First-principles data

| crystal | symmetry | functional | remark | highest zone-center phonon [cm-1] |
|---|---|---|---|---|
| MgTiIrPt | I-4m2 | SevenNet-l3i5 (machine-learned potential) | without LO-TO splitting | 297 |